reaction CN* → C* + N* on Sc/Si-terminated ScSi(010) (axes c < a < b)
functional: r2SCAN+rVV10//rev-vdW-DF2
remark: not checked against measurements
ΔrE for separately adsorbed species: 1.04 eV

diamond(100)-(2×1), with one H on each dimer atom, after adsorbing 7.9 O per nm², reaction 1/2 O2(g) → O(surface), 1.01 nm² surface cell
functional: HSE06//r2SCAN+rVV10
remark: r2SCAN+rVV10 missed its lab check on metals
mean ΔE_rxn from zero up to this coverage: -1.78 eV
average ΔE of reaction over the coverage range from 2.0 per nm² to the present coverage: -1.82 eV

amorphous carbon-doped silicon oxide (SiCOH) with a methyl/Si molar ratio of one third (represented by Si₃₀C₁₀O₅₅H₃₀), reaction Si-O + HBr → Si-Br + H-O of one molecule with one Si-O bond, before reaction, molecule next to a 1.61 Å scissile bond chosen as representative, where the attacked silicon has 4 O ligands and the leaving oxygen binds 2 Si at 138° to the bond
functional: r2SCAN+rVV10
remark: the glass is a bond-switching model
distance between the attacked Si and the leaving O: 1.61 angstrom
Si(attacked)–Br(molecule) distance: 4.40 angstrom
interatomic distance between the reacting molecule's Br and the migrating H: 1.44 angstrom
O(leaving)–H(transferred) distance: 3.43 angstrom

sinoite (N₂OSi₂), Sc-for-Si substitution, charge +1, spin 1, about C1 symmetry, nucleus: N with 2 Si at 1.73 Å and 1 Sc at 2.08 Å, 3.0 Å from the atom with the most spin
functional: hybrid DFT (HSE06)
¹⁴N A-tensor eigenvalue of smallest magnitude: -6.50 MHz
¹⁴N principal hyperfine coupling constant (middle by magnitude): -6.89 MHz
¹⁴N HFC tensor principal value of greatest magnitude: 45.9 MHz
core-polarization correction to the ¹⁴N Fermi-contact hyperfine coupling: -17.2 MHz

Os on Pt's site in free-standing monolayer 1T-PtS2
functional: hybrid DFT (HSE06)
favoured charge state q for EF in the middle of the gap: 0.00 e
highest thermodynamically stable charge state: 1 e
q_min (stable charge states): -1 e

reaction Ti(CH3)2Cp2(g) + 2 SiH3N(CH3)2(g) → TiSi2(s) + 2 CpH(g) + 2 CH3NCH2(g) + 1/2 C2H4(g) + 3 H2(g) + CH4(g)
functional: CCSD(T) with measured sublimation enthalpies and rev-vdW-DF2's formation energy of the solid
reaction enthalpy at 298 K: 2.33 eV

adsorbed CH₃C on Al/Cu-terminated η2-CuAl(001), axes b < c < a, surface cell area 1.23 nm²
functional: optB88-vdW//rev-vdW-DF2
remark: not checked against measurements
mean formation energy per adsorbate at 0.8 per nm², against CH₄(g) and H₂(g): 2.08 eV
mean formation energy per adsorbate at 4.1 per nm², against CH₄(g) and H₂(g): 2.10 eV

hafnon (HfO₄Si), complex formed by an Al-for-Si substitution and antisite Si on the Hf sublattice, charge -1, atom: Si with 5 O at 1.70 to 1.91 Å and 1 Si at 2.55 Å, part of the defect
functional: HSE06 ΔSCF on r2SCAN geometries
remark: such values missed their lab check; the frozen core may make Si's shifts 10 to 20% too large
Si 2p BE shift vs. pristine crystal: 1.87 eV

O migration toward the Si/Ti-terminated (210) face of TiSi from just beneath it, axes b < c < a, the most weakly bound atom of an adsorbed layer of 5.1 O atoms/nm² (5 per cell), with the others left on the surface, from its most stable site up to 2.15 Å deep to that on the surface
functional: BEEF-vdW + harmonic transition-state theory on rescaled rev-vdW-DF2 geometries and vibrations
remark: not checked against measurements; the saddle leads to a state with a displaced host atom
base-10 logarithm of the rate constant in s⁻¹ at 200 °C: 7.8
base-10 logarithm of the rate constant in s⁻¹ at 300 °C: 8.7
base-10 logarithm of the rate constant in s⁻¹ at 400 °C: 9.3

underdense amorphous InGaZnO₄ of density 4.75 g/cm³, O atom (of a hydroxyl; neighbours Ga at 1.94 Å (which has 4 O), Zn at 2.19 Å (4 O), Zn at 2.21 Å (4 O); H at 0.989 Å; 0.99 Å from the defect) at interstitial H (charge +1; as a hydroxyl; nearest metals Ga at 2.4 Å, Ga at 2.6 Å, Zn at 2.7 Å, Zn at 2.9 Å and In at 3.2 Å)
functional: LAK with a full core hole on r2SCAN geometries
remark: such values missed their lab check; a learned potential made the glass
shift in the O K-edge absorption threshold with respect to the same atom without the defect: 2.25 eV
O K-edge absorption centroid shift relative to the same atom without the defect: 0.79 eV

Σ3 (111) symmetric tilt grain boundary about the [11̄0] axis in CsCl-type NiAl, with Co substituting for Ni, 3.52 at/nm² of solute
functional: PBEsol + Landauer transport
remark: the same calculation in r2SCAN missed its lab check on pure metals' clean boundaries; what a magnetic solute adds depends strongly on the functional; the functionals differ on the solute's moment; may not be converged; its magnetic state is unsure
impurity-induced excess boundary resistance (resistance × area): 0.108 fΩ m²
area-normalized resistance: 0.787 fΩ m²
⟨R⟩, average electron reflection probability: 46.0 %
Landauer conductance per unit cross-sectional area: 0.5851 ×10¹⁵ S/m²

beta-Ga₂O₃, complex formed by a Sn-for-Ga substitution and a Ga vacancy, charge 0, spin 1, on the Ga site with 4 O at a mean 1.84 Å and the Ga site with 4 O at a mean 1.84 Å, about C2h symmetry, nucleus: Sn with 6 O at 2.03 to 2.06 Å, part of the defect, 3.68 Å from the atom with the most spin
functional: PBEsol on HSE06 geometries
spin density integrated over the atom's Voronoi cell: -0.001 electrons

TiO₂:P (rutile, 4 P_Ti and 1 V_Ti in 16 formula units), space group P1, lowest-energy configuration sampled, fully relaxed at zero pressure, a ≤ b in the parent rutile frame
functional: PBEsol on r2SCAN+rVV10 geometries
remark: not checked against measurements; the rutile cell can't hold a distortion that may lower it
mean Born effective charge Z*aa of O: -2.28 e
⟨Z*bb⟩ of O: -2.31 e
average c-axis Born charge of oxygen: -2.73 e

an N vacancy near the interface of pseudomorphic Al0.5Ga0.5N on GaN(0001), 1.6 Å into the GaN from interface 1, the Ga face, (0001), of GaN against Al0.5Ga0.5N, at a site bonded to 4 Ga
functional: hybrid DFT (HSE06)
remark: one site in one model; this method missed its lab check
offset ΔQ of the potential energy minima in the configuration coordinate diagram, +3/+1: 7.5 amu^½ Å

clean Ir(111), O atom (bonded to 3 Ir of the surface) of the adsorbed product of the step RuO4 → RuO3* + O*, adsorption density 0.98 nm⁻²
functional: RPBE ΔSCF on r2SCAN+rVV10 geometries
remark: not checked against measurements; the product may have lower forms
ΔBE(O 1s) vs. O bonded to Ru in RuO₄(g) (adsorbate-free surface work function Φ added): -3.57 eV

reaction Zr(N(CH3)2)4* → Zr(N(CH3)2)3* + N(CH3)2* on Al-terminated D023-ZrAl3(110)
functional: harmonic transition-state theory on rev-vdW-DF2
remark: this method missed its lab check on barriers
decadic logarithm of the forward rate coefficient in s⁻¹ at 200 °C: 11.1
decadic logarithm of the forward rate coefficient in s⁻¹ at 300 °C: 11.4
decadic logarithm of the forward rate coefficient in s⁻¹ at 400 °C: 11.6
log10 kb (s⁻¹ per site, unit coverages) at 300 °C: 0.5
common logarithm of the reaction probability per molecule striking the surface from the gas at 300 °C: 0.0